When OsSi2 in Cmce is calculated with r²SCAN+rVV10 (remark: doubtful: it includes the strain energy of another functional's geometry), the E_f is -0.5 eV/atom. Measurements on it find a formation enthalpy of -114.7 kJ/mol, or -0.3963 eV/atom.
When a Hg-for-Zn substitution in Ti3 W1 Zn2 in P4/mmm (on 1 of 8 sublattice sites) is calculated with vdW-DF2, the near-Fermi-level density of states (DOS, window half-width ≈ 0.4 eV) is 0.909 states/eV per atom.
We ran r2SCAN meta-GGA on Ga8N in I4/mmm (remark: doubtful: it includes the strain energy of another functional's geometry) and found that its E_f is 0.2 eV/atom.
When Zr3Zn3N in Fd-3m is calculated with PET-OMat-S (machine-learned potential), the E_f is -0.8 eV/atom.
When Cs2 F7 Pa1(0 0 1) surface in C2/c (13.9 Å thick layer) is calculated with DFT (PBEsol), the calculated E_g is 4.3 eV.
When an As-for-Se substitution (site 1 of 4) in Ge5 Se5 Sn3 Te3 in Cm (on 1 of 10 sublattice sites) is calculated with r2SCAN meta-GGA (remark: doubtful: it includes the strain energy of another functional's geometry), the substitutional energy is 1.4 eV.
When Al5 In1(1 1 0) surface in P4/mmm (10.4 Å thick layer) is calculated with DFT-LDA, the near-Fermi-level density of states (DOS, window half-width ≈ 0.2 eV) is 0.445 states/eV per atom.
When N2 S2 Se1 Y4 in C2/m is calculated with PET-MAD-S 1.6+D3(BJ) (machine-learned potential), the wavenumber of the lowest-lying optical phonon at the Brillouin zone centre (negative if imaginary) is 101.0 cm-1.
We ran r2SCAN meta-GGA on Co1 Cu2 Ni2(10-10) surface in P-3m1 (8.6 Å thick layer) and found that its near-Fermi-level density of states (DOS, window half-width ≈ 0.2 eV) is 0.765 states/eV per atom, its spin polarization near E_F is -61.22 % and its largest single-site spin moment (m_max) is 2.055 μB.
When Cd6 Se5 Te1 in P31m is calculated with N12, the calculated direct band gap is 0.541 eV.
We ran HSE12 on SrZrO3 (strontium zirconium oxide) in C2/c and found that its calculated direct band gap is 6.319 eV.
When Ag2 Be1 S4 Sn1(1 0 0) surface in I-4 (11.3 Å thick layer) is calculated with HISS, the calculated E_g is 2.9 eV.